DFT results

1. intermetallic Ba2Ag2Ga3 [C2/m]: r2SCAN volume-specific absorption cross-section σ_abs/V of a small sphere in H₂O (400–700 nm) 20 μm²/μm³, volume-specific absorption cross-section σ_abs/V of a small sphere in H₂O (700–1350 nm) 5.7 μm²/μm³